DFT (r2SCAN) gives a (110)-oriented B2 LuCd surface a surface energy of 1.16 J/m2. DFT (r2SCAN) gives the (10-10) surface of TiNb2O6 in P321 a surface energy of 1.10 J/m2. DFT (r2SCAN) predicts that a (210)-oriented β-Mn-type W3Al2C surface has a surface energy of 2.38 J/m2. DFT (r2SCAN) gives the (01-18) surface plane of hafnium titanium carbide (Hf3TiC4) in R-3m, #166 a surface energy of 1.81 J/m2. DFT (r2SCAN) gives a (111)-oriented Th3P4-type Ce3S4 surface a surface energy of 0.76 J/m2. r²SCAN+rVV10 gives the (121) surface plane of potassium sodium selenide (K3NaSe2) in Ibam, #72 a surface energy of 0.29 J/m2. DFT (r2SCAN) gives a (021)-oriented PbZn16Si7O40 surface in Cm, #8 (remark: may be polar) a surface energy of 0.96 J/m2. r²SCAN+U predicts that a (310)-oriented Magnéli phase trivanadium pentoxide surface in P2/c, #13 has a surface energy of 1.26 J/m2. DFT (r2SCAN) predicts that a (10-11)-oriented C40 tantalum digermanide surface has a surface energy of 1.44 J/m2. DFT (r2SCAN) predicts that the (11-20) surface plane of bismuth gallium oxide (BiGaO3) in R3m, #160 (remark: perhaps lowered by a distortion) has a surface energy of 1.13 J/m2. DFT (r2SCAN) gives the (110) surface of ThPt2Zn4 in I4/mmm a surface energy of 1.07 J/m2. DFT (r2SCAN) predicts that the (20-1) surface plane of scandium hafnium nitride (ScHf6N) in C2/c, #15 has a surface energy of 2.00 J/m2. DFT (r2SCAN) gives the (312) surface plane of Mn-Ni-Zn compound MnNi4Zn3 in I4/mmm, #139 a surface energy of 1.97 J/m2. DFT (r2SCAN) gives the (102) surface of Y7IrV8O32 in I-4 (remark: perhaps lowered by a distortion) a surface energy of 0.86 J/m2. DFT (r2SCAN) predicts that a (110)-oriented antiperovskite Nd3TlN surface has a surface energy of 1.16 J/m2. DFT (r2SCAN) gives the (012) surface plane of sodium gallium sulfide (Na3GaS3) in P2_1/c, #14 a surface energy of 0.34 J/m2. DFT (r2SCAN) predicts that the (101) surface plane of terbium nickel silicide (Tb3NiSi2) in Pnma, #62 has a surface energy of 1.07 J/m2. r²SCAN+rVV10 predicts that the (110) surface of Cd2SnGeP4 in I-4 has a surface energy of 0.84 J/m2. DFT (r2SCAN) gives the (13-1) surface of Sr8LuHf7N16 in C2/m a surface energy of 1.00 J/m2. DFT (r2SCAN) gives the (100) surface of Ni3CdN in Pm-3m (no spin) a surface energy of 1.47 J/m2. DFT (PBEsol) gives the (132) surface plane of gallium aluminum nitride (Ga2AlN3) in Imm2, #44 a surface energy of 2.11 J/m2. DFT (PBEsol) predicts that the (100) surface of In2AsSe in P4/mmm has a surface energy of 0.49 J/m2. r²SCAN+U gives a (201)-oriented α-cobalt metavanadate surface in C2/m, #12 a surface energy of 0.61 J/m2. DFT (r2SCAN) predicts that the (221) surface plane of erbium indium sulfide (Er3InS6) in Cmc2_1, #36 has a surface energy of 0.60 J/m2.